First-principles data

formula & symmetry & case & method & remark & soft-phonon-limited theoretical strength (true stress) [GPa] & tensile engineering strain at first instability [%] \\
\hline
titanium mononitride & #225 & under [111] uniaxial tensile stress & DFT (r2SCAN) & not checked against measurements; approximate; only a few wavevectors were tested & 60.9 & 15.0 \\